Computed values

α-quartz SiO2(0001) with Si–O–Si bridges closing the surface and no hydroxyls, C atom (bonded to H, O and 2 C) of intact adsorbed AlMe2(OiPr), θ = 0.70 nm⁻²; r²SCAN+rVV10; d_C-H 1.09 Å; d_C-O 1.45 Å; d_min(C–C) 1.51 Å; maximum bond distance r_max(C–C) 1.52 Å; height z (z = 0 at the top heavy atom of the adsorbate-free surface) 2.3 Å